Calculated properties

We ran PBEsol on HSE06 geometries on Ti on Hf's site next to a vacancy of O in HfO2 (Pca21) (charge +1, spin 1/2, on the O site with 4 Hf at a mean 2.18 Å, about C1 symmetry, nucleus: Ti with 6 O at 1.91 to 2.30 Å, part of the defect and with the most spin) (remark: the electron may be partly the host's own) and found that its Voronoi spin population of the atom is 0.730 electrons.

We ran binary-encounter-Bethe (BEB) theory on G0W0 levels//ωB97X-D3(BJ) on gaseous WCl5(NMe3) (name: pentachloro(trimethylamine)tungsten) (remark: not checked against measurements) and found that its Maxwellian electron-impact ionization rate coefficient at T_e = 2 eV is 8.2e-16 m³/s, its Maxwellian electron-impact ionization rate coefficient at T_e = 3 eV is 7e-15 m³/s, its Maxwellian electron-impact ionization rate coefficient at T_e = 5 eV is 4.7e-14 m³/s and its Maxwellian electron-impact ionization rate coefficient at T_e = 10 eV is 2.4e-13 m³/s.

When Tc on Zn's site in B4 ZnO (charge +2, spin 1/2, about Cs symmetry, nucleus: Zn with 4 O at 1.91 to 2.19 Å, 3.02 Å from the atom with the most spin) is calculated with DD-PBE0 on HSE06 geometries (remark: the ground state is unsure), the eQV_zz/h (⁶⁷Zn) is 40.4 MHz and the Voronoi spin population of the atom is 0.008 electrons.

We ran DFT-HSE06 on an As dangling bond (backed by two Ga) with S in place of the As near the interface of Al2O3 on As-terminated GaAs(001) (0.7 Å into the GaAs from interface 1, the upper As-terminated (001) face of GaAs against Al2O3) (remark: one site in one model) and found that its net magnetic moment (spin only) in charge state 0 is 0.00 μ_B, its d_min of the S atom (bond to Ga, q = 0) is 2.291 Å and its IAO atomic charge of S for the defect in charge state 0 is -0.40 e.

When H* on Al/Sc-terminated Al₃Sc(111) with 4.3 N(CH₃)₂* per nm² (surface cell area 1.16 nm²) is calculated with optB88-vdW//rev-vdW-DF2 (remark: the same calculation in rev-vdW-DF2 missed its lab check on clean surfaces), the H₂(g)-referenced formation energy is -0.30 eV and the adsorption energy difference from the bare surface (positive if weaker) is 0.13 eV.

When the reaction O(surface) + 2 HBr(g) → 2 Br(surface) + H2O(g) on TiO₂ (anatase) (001) surface, clean before treatment, with O loss of 7.0 atoms/nm² compensated by 2 Br per lost O (1.28 nm² surface cell) is calculated with HSE06//r2SCAN+rVV10 (remark: not checked against measurements; a rebuilt layer, which a real surface needn't reach; the starting surface has a lower form), the average ΔE of reaction over the coverage range from zero to the present coverage is -0.71 eV and the average reaction energy from 5.5 per nm² to this coverage is 0.52 eV.

When the reaction H2* → 2 H* on Al-terminated γ-TiAl(110) precovered with 10.2 CH3 per nm² (surface cell area 1.37 nm²) is calculated with RPBE//rev-vdW-DF2 (remark: the layer has a lower arrangement that the search missed; the surface itself rearranges; counts from the reactant's rearranged layer; may include a further rebuilding of the surface), the E_TS relative to the gas-phase reactant is 1.50 eV and the transition-state energy relative to that on the clean surface, both referenced to the gas phase is 0.46 eV.

We ran rev-vdW-DF2 on the reaction Ru(PF3)* → Ru* + PF3* on Ru(0001) precovered with 5.9 CO per nm² (surface cell area 1.02 nm²) (remark: this method missed its lab check on clean surfaces' barriers; a bond is so stretched that an adsorbate may be little more than its pieces; a ligand is bound by another atom than usual) and found that its activation barrier relative to the adsorbed reactant is 0.32 eV.

When the reaction TiCp2* → Ti(cyclo[CCHCHCHCH])(Cp)* + H* on Si/Ti-terminated C54-TiSi2(131) (axes a < b < c) is calculated with rev-vdW-DF2 (remark: this method puts whole depositions too far uphill; an adsorbate's ring lies on the surface, and has nearly left its metal), the reaction energy with each species adsorbed separately is 0.03 eV.

We ran harmonic transition-state theory on optB88-vdW//rev-vdW-DF2 on the dissociation of adsorbed HI into adsorbed H and I on the Si-terminated (112) surface of tetragonal MoSi₂ precovered with 6.5 I per nm² (surface cell area 1.24 nm²) (remark: the same calculation in rev-vdW-DF2 missed its lab check on clean surfaces' barriers; the layer has a lower arrangement that the search missed; the surface itself rearranges) and found that its log10 of the reactive sticking probability at 300 °C, assuming no blocking by the layer is -2.5.

When Pb on the In site (PbIn) in InN (chemical potentials referenced to the elemental phases) is calculated with rev-vdW-DF2 with HSE06 band edges (remark: an unsure finite-size correction; not checked against measurements), the formation energy for E_F in the middle of the band gap is 0.61 eV and the equilibrium charge state for a mid-gap Fermi level is 1 e.

We ran r2SCAN+rVV10 on the GaN(0001) slab with F at three per four uppermost Ga atoms, after 2.9 N per nm² were each swapped for 3 F (1.05 nm² surface cell) (remark: a rebuilt layer, which a real surface needn't reach; the polar slab has an unscreened field) and found that its no. of broken back bonds (whole cell) is 1.

We ran DFT-r2SCAN on Nb on the C site (NbC) in Si₂CN₄ (#41) and found that its d_min(Nb–N), q = +2 is 1.77 Å, its Nb dopant offset from the lattice site at q = +2 is 2.00 Å, its d_min(Nb–N), q = +1 is 1.78 Å, its Nb dopant offset from the lattice site at q = +1 is 1.20 Å, its d_min(Nb–N), q = 0 is 1.81 Å and its Nb dopant offset from the lattice site at q = 0 is 1.22 Å.

When the N–N complex (NO–NO) in θ-Al₂O₃ (#12) (q = +1, S = 1/2, O site (3 Al neighbors, mean distance 1.79 Å) and O site (3 Al neighbors, mean distance 1.79 Å), near-C2h symmetry) is calculated with r2SCAN on HSE06 geometries (remark: this charge is never the stable one), the net unpaired spin on all aluminum atoms combined is 0.11 electrons, the net unpaired spin on all nitrogen atoms combined is 0.77 electrons and the net unpaired spin on all oxygen atoms combined is 0.11 electrons.

We ran rev-vdW-DF2 on substitutional Ga at the Si site 2.6 Å below the Si/Ti-terminated Ti₅Si₃(0001) surface (remark: this method missed its lab check on pure metals) and found that its substitutional impurity formation energy (μ_Ga set by gaseous GaH₃ minus 3/2 H₂, μ_Si by bulk solid Si) is -0.68 eV and its E_seg (vs. equivalent site 5.1 Å deep, negative when this site is preferred) is -0.03 eV.

We ran r2SCAN-D4//ωB97X-D3(BJ) on the gas-phase oxidative addition Ru(cod)(CO)2 + CH3CH2I → Ru(C2H5)(cod)I(CO)2 (cod: 1,5-cyclooctadiene) (remark: the same calculation in ωB97M-V missed its lab check on transition metals' reaction enthalpies) and found that its Δ_rH(298 K) is -127.4 kJ mol⁻¹.